crystal, system, theory, remark, minimum bond distance r_min(Se–H) [Å], max. Se-H bond distance [Å], Se–Al bond length to the surface [Å], vertical offset Δz from the highest non-H atom of the pre-adsorption surface [Å]
pristine (0001) facet of α-phase Al2O3, "Se atom (bonded to 2 H, and to Al of the surface) of intact adsorbed H2Se, adsorbed at an areal density of 0.73/nm²", r²SCAN+rVV10, "at best metastable, as a reacted form is lower", 1.47, 1.50, 2.56, 2.6